Computed values

With HSE06-D3(BJ)//r2SCAN+rVV10, we obtain for HfCl4 adsorbed on a full inhibitor layer of 1,2-ethanedithiol (bound by ethanedithiol + OH* → C2H5S2* + H2O; 3.3 per nm²) on a-HfO₂ with a surface OH coverage of 6.7 per nm² (surface cell area 1.19 nm²) (remark: not checked against measurements; one patch of a glass that a learned potential made) an E_ads of the molecule (negative = bound) of -1.27 eV.